According to LDA, lead indium tantalate (Pb<sub>2</sub>InTaO<sub>6</sub>) [P4/mmm] has a ρ<sub>calc</sub> of 9.967 g/cm^3, a nearest-neighbor distance averaged over all atoms of 2.137 angstrom, an a-axis length of 4.048 angstrom, a unit cell dimension c of 8.198 angstrom and an average Ta-site bond length (6 nearest neighbors) of 1.996 angstrom. According to PET-MAD-S 1.6 (machine-learned potential), ordered Hf<sub>0.6</sub>Zr<sub>0.4</sub>N [R-3m] has an elastic modulus C<sub>44</sub> of 174.1 GPa, a polycrystalline Poisson's ratio ν (Hill average) of 0.251, a polycrystalline P-wave velocity of 5.967 km s⁻¹, a transverse sound velocity v<sub>t</sub> of the polycrystalline aggregate of 3.439 km s⁻¹ and an elastic-constant Debye temperature T<sub>D</sub> of 498.8 K.